First-principles data

compound & symmetry & functional & mixing energy relative to HfGe$_2$N$_4$ and HfSi$_2$N$_4$ in the R3m structure [meV per atom] \\
\hline
Hf2SiGe3N8 & Cm & DFT (PBEsol) & -2.206 \\